First-principles data

r2SCAN+rVV10 run on BaGa2As2 (space group P2/m) finished: formation energy per atom = -0.8 eV atom⁻¹
r²SCAN run on Ba2Ni2Hg (space group Cmmm) finished: formation energy per atom = -0.1 eV atom⁻¹
r2SCAN+rVV10 run on BiOS (space group I4/mmm) finished: formation energy per atom = -0.9 eV atom⁻¹
r²SCAN run on LiYF4 (space group I41/a) finished: formation energy per atom = -4.1 eV atom⁻¹
r²SCAN run on Rh3Zn2Si (space group Cmmm) finished: formation energy per atom = -0.7 eV atom⁻¹
r²SCAN run on MgCu3 (space group P63/mmc) finished: formation energy per atom = -0.1 eV atom⁻¹
HSE06+D3 run on TaTe7S16 (space group R-3m) finished: formation energy per atom = 0.0 eV atom⁻¹
r²SCAN run on BaGa2SiS6 (space group P1) finished: formation energy per atom = -1.2 eV atom⁻¹
LDA run on Zr3Ge (space group P42/n) finished: formation energy per atom = -0.6 eV atom⁻¹
r²SCAN run on Mg2Mn3O7 (space group P-1) finished: formation energy per atom = -2.4 eV atom⁻¹
r²SCAN run on YCrTeO6 (space group P-31c) finished: formation energy per atom = -2.4 eV atom⁻¹
PBEsol run on Hf2Nb2Rh (space group I4/mmm) finished: formation energy per atom = -0.4 eV atom⁻¹
r²SCAN run on RbAs (space group P212121) finished: formation energy per atom = -0.6 eV atom⁻¹
r²SCAN run on Y2AgTe (space group Cmcm) finished: formation energy per atom = -0.9 eV atom⁻¹
r2SCAN+rVV10 run on K2Ag2SnTe4 (space group Fmm2) finished: formation energy per atom = -0.6 eV atom⁻¹
r2SCANh run on Mg15CdTa8N24 (space group P1) finished: formation energy per atom = -1.2 eV atom⁻¹
r²SCAN run on Ta6Ni16Ge7 (space group Fm-3m) finished: formation energy per atom = -0.4 eV atom⁻¹
r2SCAN+rVV10 run on EuZnGe (space group P63/mmc) finished: formation energy per atom = -0.7 eV atom⁻¹
r²SCAN run on Nb54S (space group P4/mmm), spin-paired calculation finished: formation energy per atom = 0.0 eV atom⁻¹
r²SCAN run on Zr3Ru4In (space group R-3m) finished: formation energy per atom = -0.6 eV atom⁻¹
r2SCAN+U run on Cu16In7HfO32 (space group C2) finished: formation energy per atom = -1.2 eV atom⁻¹
r²SCAN run on MgCr2 (space group Fd-3m), spin-paired calculation finished: formation energy per atom = 0.7 eV atom⁻¹
r²SCAN run on CdIn2GeN4 (space group I-42m) finished: formation energy per atom = -0.1 eV atom⁻¹
r²SCAN run on Nb2W3 (space group I4/mmm) finished: formation energy per atom = -0.1 eV atom⁻¹
r²SCAN run on Ba3InN (space group Pm-3m) finished: formation energy per atom = -0.5 eV atom⁻¹
r2SCAN+rVV10 run on TiTa4Nb4 (space group I4/mmm) finished: formation energy per atom = 0.0 eV atom⁻¹
r2SCAN+U run on Mn16TiSi15O48 (space group P1) finished: formation energy per atom = -2.7 eV atom⁻¹
r2SCAN+rVV10 run on Heusler LiIrGa2 finished: formation energy per atom = -0.5 eV atom⁻¹
HSE06+D3 run on Pb2Ti3O8 (space group C2/m) finished: formation energy per atom = -2.5 eV atom⁻¹
r²SCAN run on Mg5Zn6 (space group Cmmm) finished: formation energy per atom = -0.1 eV atom⁻¹
HSE06 run on LaNb3O9 (space group C2/m) finished: formation energy per atom = -3.0 eV atom⁻¹
r2SCAN+rVV10 run on V6PtGa (space group Pm-3) finished: formation energy per atom = -0.4 eV atom⁻¹